compound	system	theory	remark	result
bare Cu(111) slab	reaction HCOOH → O2CH* + H* (by O-H scission), 0.88 nm² cell	rev-vdW-DF2//r²SCAN+rVV10	not checked against measurements	reaction energy (from the separated reactants to the adsorbed products) -0.73 eV
nitrogen substituting for oxygen in amorphous InGaZnO4 with a low density of 5.53 g/cm³	at an O site originally bonded to Zn at 1.98 Å, In at 2.15 Å, In at 2.40 Å, In at 2.40 Å, Fermi level at the conduction band minimum, against ½N2 and ½O2	DFT-r2SCAN	a learned potential made the glass; not checked against measurements, and a related check on crystals missed; one site in one model	formation energy (charge +1) 4.69 eV; formation energy (charge -1) 4.14 eV